We ran PET-MAD-S 1.6 (machine-learned potential) on orthorhombic ordered Cd<sub>2</sub>Se<sub>0.5</sub>S<sub>0.5</sub>Po (space group No. 40) and found that its VRH shear modulus G is 13.14 GPa, its E<sub>VRH</sub> is 35.76 GPa, its highest Gamma-point phonon wavenumber of the calculated cell is 257.5 cm⁻¹, its ΔE relative to the I-4 configuration is 9.368 meV per atom, its polycrystalline Poisson's ratio ν (Hill average) is 0.361 and its longitudinal sound speed in the polycrystalline material is 3.093 km s⁻¹.

We ran PET-OMat-S (machine-learned potential) on NbRuCoGa (space group F-43m) and found that its VRH shear modulus G is 61.01 GPa, its E<sub>VRH</sub> is 166.1 GPa, its elastic stiffness c11 is 241.0 GPa, its elastic stiffness c12 is 178.1 GPa, its elastic stiffness c44 is 94.86 GPa and its polycrystalline Poisson's ratio ν (Hill average) is 0.361.

We ran PET-MAD-S 1.6 (machine-learned potential) on rhombohedral Sn<sub>7</sub>Ge<sub>6</sub>Si (space group No. 160) and found that its VRH shear modulus G is 25.41 GPa, its E<sub>VRH</sub> is 65.27 GPa, its elastic stiffness c11 is 87.60 GPa, its elastic stiffness c12 is 34.27 GPa, its elastic stiffness c13 is 28.58 GPa and its elastic stiffness c33 is 95.54 GPa.

When LaMgAl4 (space group F-43m) is calculated with MACE-MPA-0 (machine-learned potential) (remark: doubtful: the cell is unstable against strain in DFT), the VRH shear modulus G is 17.65 GPa, the E<sub>VRH</sub> is 48.13 GPa, the elastic stiffness c11 is 81.28 GPa, the elastic stiffness c12 is 47.58 GPa, the elastic stiffness c44 is 18.20 GPa and the polycrystalline Poisson's ratio ν (Hill average) is 0.364.